TMS-functionalized α-cristobalite SiO2(101) with 2.4 O-TMS and 2.4 OH per nm², Cl atom (in Cl2OS; bonded to S; Cl-S 2.43 Å) of reacted SOCl2 (turned into CH3Cl2OS (with CH3 from the slab, on Si)), adsorbed at a surface density of 0.61 × 10¹⁴ per cm²; HSE06 ΔSCF on r2SCAN+rVV10 geometries (remark: not checked against measurements; one of several forms of this termination; other products may be lower); Cl 2p3/2 XPS chemical shift referenced to the Cl atom bonded to S in the free SOCl2 molecule: -4.54 eV
a-HfO2 (6.7 OH/nm²), Cl atom (bonded to Nb; Cl-Nb 2.32 Å; one of 3 alike) of intact adsorbed NbCl5, adsorbed at a surface density of 0.84 × 10¹⁴ per cm²; r2SCAN ΔSCF on r2SCAN+rVV10 geometries (remark: not checked against measurements; one small patch, and a learned potential made the glass; a bond of the surface opens); EB(Cl 2p3/2) minus mean EB of the 5 Cl bonded to Nb in gaseous NbCl5: -3.09 eV; initial-state term of the Cl 2p3/2 core-level binding-energy shift relative to Cl with an Nb neighbour in gaseous NbCl5, averaged over 5 such atoms: -2.20 eV; final-state (screening) contribution to the Cl 2p3/2 binding-energy shift relative to Cl bonded to Nb in gaseous NbCl5, averaged over 5 such atoms: -0.89 eV